Simulation summary

Compound; Space group; Method; Result
tetragonal In₂PN; I4̄2d, no. 122; HSEsol; net moment 0.0 μB per atom
tetragonal KBa₃Hf₂Nb₂O₁₂; P4̄m2, no. 115; r²SCAN+rVV10; "density 7.12 g/cm³; energy above competing phases 19 meV/atom; cohesive energy 6.80 eV/atom; states at Fermi level 0.20 per eV per atom"
cubic Li₃SeF; Pm3̄m, no. 221; HSE06 hybrid DFT; computed band gap 5.0 eV
rhombohedral Ti₂V₃C₅; R3̄m, no. 166; r2SCAN meta-GGA; bulk modulus 298 GPa